Computed values

Within SCAN, AlGaIn₂Se₄ in #82 is found to have a calculated minimum direct energy gap of 2.058 eV.